Calculated properties

| Formula | System | Functional | Remark | Result |
|---|---|---|---|---|
| InGaZnO4 in the amorphous phase | In atom (bonded to 6 O; 3.48 Å from the defect) at interstitial H (charge +1; as a hydroxyl; nearest metals In at 2.4 Å, Zn at 2.5 Å, Zn at 2.6 Å, In at 2.6 Å and Ga at 2.7 Å) | HSE06 on r2SCAN geometries | such values missed their lab check, which had only other elements; a learned potential made the glass | quadrupole coupling C_Q of ¹¹⁵In 205 MHz |
| decomposition of surface-bound CH2CHC(O)CHC to surface-bound CHCHC(O)CHC and hydrogen adatom on Ru(0001) | - | RPBE//rev-vdW-DF2 | - | activation barrier from the adsorbed reactant 0.53 eV |
| Cu (111), bare | reaction Co(CO)3(NO) → O* + C3CoNO3*, 0.88 nm² supercell | rev-vdW-DF2//r2SCAN+rVV10 | not checked against measurements | reaction energy (from the separated reactants to the adsorbed products, with the surface annealed) -1.19 eV |
| dissociation of adsorbed Al(CH3)ClF into adsorbed Al(CH3)F and an adsorbed Cl atom on Al-terminated γ-TiAl(110) | - | optB88-vdW//rev-vdW-DF2 | this method puts whole depositions too far uphill | reaction energy (each species adsorbed separately) 0.24 eV |
| rock-salt Al0.67Sc0.33N with 6.25% of the cations replaced by Be and 2.08% of the N atoms removed for charge neutrality | cell and ions relaxed to zero stress, single Al29Sc16Be3N47 SQS cell | r2SCAN+rVV10 | this method missed its lab check | energy relative to the wurtzite phase 110.2 meV per formula unit |
| glassy HfF4 | ligand transfer F* + AlCl(CH3)2 → Cl* + AlF(CH3)2, which hands Cl to a top Hf atom (originally bonded to 6 F), 1.39 nm² surface cell | RPBE//r2SCAN+rVV10 | not checked against measurements; a ligand has nearly transferred in the adsorbed state; one site of one small amorphous model | adsorption energy before reaction (negative if bound) -0.66 eV |
| ZB indium(III) phosphide | Mn_{In} center, 1 × 10^20 defects per cm^3, each with charge -1 and 5 unpaired electrons, no phonon scattering by free carriers | PBEsol (partly with r2SCAN force constants) + T-matrix and Boltzmann transport | the same calculation in r2SCAN missed its lab check on dopants that give free carriers; the defect's scattering is probably a little low; leaves out scattering by the defect's spin or reorientation; the change in the bonds probably reaches beyond the atoms calculated | mean phonon-defect scattering rate (0.5 THz) 0.039 ns⁻¹; mean phonon-defect scattering rate (1 THz) 0.94 ns⁻¹; mean phonon-defect scattering rate (1.5 THz) 9.1 ns⁻¹; mean phonon-defect scattering rate (2 THz) 43 ns⁻¹; mean phonon-defect scattering rate (3 THz) 28 ns⁻¹ |
| reaction TiCpCl2* + AlH3Cl* → TiHCpCl2* + AlH2Cl* on Al-terminated Al3Ti(110) | - | rev-vdW-DF2 | this method puts whole depositions too far uphill | reaction energy (each species adsorbed separately) -0.21 eV |
| cyclo[C(CHC)CHCHCHCH] adsorbed on Rh(111) precovered with 4.0 CO per nm² | 1.01 nm² cell | r2SCAN+rVV10//rev-vdW-DF2 | the same calculation in rev-vdW-DF2 missed its lab check on clean surfaces; the slab's lower magnetic state isn't used | formation energy (against CH4(g) and H2(g)) 6.54 eV; change in adsorption energy from the clean surface (positive if weaker) -0.18 eV |
| a-HfO2 on a-In2O3 | O atom (bonded to 1 H at 0.97 Å, 2 In at 2.13 to 2.18 Å and 1 Hf at 2.49 Å; bonded to the added H; 0.7 Å into the amorphous In2O3 from the interface) at an O vacancy with added 2 H (charge +4; 2.1 Å into the amorphous In2O3 from the interface) in a stack | HSE06 ΔSCF | atoms' shifts narrowly missed their lab check; one small model of the interface; the passivant doesn't stay bonded at the defect | core-level O 1s binding-energy shift (relative to the same atom without the defect) 3.00 eV |
| an isolated pair of neutral As and Re atoms | lowest electronic state found, head-on collision, by centre-of-mass energy | scalar-relativistic CCSD(T) | not checked against measurements | distance of closest approach (at 1000 eV) 0.671 Å |
| clean (10-10) face of AlN | reaction In (adatom) + Al (top layer) → In (top layer) + Al (adatom) (an adatom's exchange into the top layer), 1.23 nm² surface cell | RPBE//r2SCAN+rVV10 | not checked against measurements | activation barrier 2.80 eV; reverse barrier 0.54 eV |
| the reaction Al(acac)I* → AlI* + acac* on Al/Co-terminated CoAl(110) | acac: acetylacetonate | rev-vdW-DF2 | this method missed its lab check; a pose with a barely broken bond is lower; the saddle has no imaginary mode on a rigid slab; DFT didn't follow the whole path | activation barrier from the adsorbed reactant 0.90 eV |
| gaseous ReO2 | name: rhenium dioxide | ωB97M-V//ωB97X-D3(BJ) | - | Re 6s share of the orbital emptied by vertical ionization 35 %; Re 5d share of the orbital emptied by vertical ionization 32 %; O 2p share of the orbital emptied by vertical ionization 24 %; share of the orbital emptied by vertical ionization that lies outside the free atoms' occupied shells 8 %; root-mean-square radius of the orbital emptied by vertical ionization 1.5 Å |
| Al(CH3CH(CH2)CH3)F2* → Al(CH3CH(CH2)CH3)F* + F* on the Al/Ir-terminated IrAl(110) surface | - | rev-vdW-DF2 | this method puts whole depositions too far uphill | reaction energy (each species adsorbed separately) 0.73 eV |
| α-cristobalite SiO2(101) surface with 4.9 single silanols/nm² | etch step (*O)2(*S)SiF + H2O(g) → (*O)2SiF(OH) + *SH (H2O breaking the Si-S back bond; S in place of one of the site's O neighbours), 1.63 nm² surface cell | r2SCAN+rVV10 | charges from the smooth valence density | Bader charge of the reacting Si atom at the transition state 3.17 e; Bader charge of the reacting S atom at the transition state -1.10 e; Bader charge of the reacting O atom at the transition state -1.39 e; Bader charge of the reacting H atom at the transition state 0.42 e |
| P42/nmc-phase Hf0.5Zr0.5O2 whose cation sites are 12.5% Ga and whose O sites are 3.12% vacant, the vacancies compensating the dopant | epitaxial constraint: polar phase (111), biaxial strain 0%, orientation of lowest energy for this phase, 1 SQS, Hf14Zr14Ga4O62 | r2SCAN+rVV10 | this method missed its lab check; the tetragonal cell is distorted, and is tetragonal only on average; linear only in small fields | mean static permittivity (at fixed strain) 29.8; static permittivity normal to the film (at fixed strain, with its fourfold axis at about 55° to the film's normal) 34.6; lowest principal static permittivity (at fixed strain) 23.3; middle principal static permittivity (at fixed strain) 29.2; highest principal static permittivity (at fixed strain) 36.7 |
| HCHO adsorbed on bare Ge(100), with buckled dimers (p(2×2)) | coverage 0.78 per nm², intact | r2SCAN+rVV10 | this method missed its lab check | adsorption energy (negative if bound) -1.40 eV |
| adsorption system of SiH3 on hydroxylated TiO2(001) (anatase), 4.7 terminal OH nm^-2 | adsorbed without dissociation, 0.78/nm² | HSE06-D3//r2SCAN+rVV10 | not checked against measurements; the program warned about an electronic state; a self-trapped state could be lower; the gap nearly closes, so it's sensitive to the cell and method; the real surface's reconstruction is left out; a bond of the surface opens | adsorption energy (negative if bound) -2.47 eV |
| bare Mo(110) | reaction TiCl4 → TiCl2* + Cl* + Cl* (in which further bonds part too), 1.12 nm² cell, gas at 10 Pa | transition-state theory on rev-vdW-DF2//r2SCAN+rVV10 | this method missed its lab check on sticking probabilities; a higher saddle may lie on the way; an unconfirmed saddle; the adsorbed molecule has a nearly broken bond; the saddle may be that of another motion; with estimated vibrations | Arrhenius activation energy of the reaction from the adsorbed state (250 °C) 0.01 eV; log10 of the rate constant of the reaction from the adsorbed state in s⁻¹ (250 °C) 12.2; log10 of the forward rate per site in s⁻¹, ignoring the reverse reaction (250 °C) 4.2 |
| silicon atom adsorbed on the (110) surface of tantalum | 1.6 Si/nm², most stable site | rev-vdW-DF2 | this method missed its lab check on pure metals | adsorption energy (Si taken from solid Si, negative if exothermic) -0.61 eV |
| Co_5 adsorbed on pristine β-Si3N4(0001) | most stable configuration found, no reaction with the surface | r2SCAN+rVV10 | this method missed its lab check; the surface is metastable, as it has a lower form | binding energy per atom against isolated adatoms (positive if bound) -0.14 eV; binding energy per atom against free atoms (positive if bound) 4.45 eV; energy to split into adsorbed clusters of 3 and 2 atoms -0.19 eV |
| isolated slab with 12 metal-atom layers built from bulk ferroelectric Pca21 ZrO2 in the (101) orientation | P ∥ c, F⁻(ads) on the P+ face and substitutional F_O on the P− face, 1 of each per 37 Å² cell | one-shot HSE06 on r2SCAN+rVV10 orbitals and geometries | not checked against measurements | surface energy (mean of both faces, relative to the crystal and free HF and H2O at 0 K) 0.93 J/m²; energy relative to the bulk monoclinic (P21/c) phase and free HF and H2O at 0 K 241.0 meV per cation; energy of the crystal that it was cut from relative to the bulk monoclinic (P21/c) phase 62.4 meV per cation |
| (100)-oriented TiN with 5.6 × 10¹⁴ oxygen atoms/cm² added to its bare surface | recoil ejection of O from the surface, T = 0 K, cell area A = 0.71 nm², outward recoil ⊥ surface, outermost O bound to 2 substrate Ti atoms | r2SCAN+rVV10 on r2SCAN geometries | not checked against measurements | frozen-atom removal energy (to take neutral O far away with every atom frozen) 8.69 eV |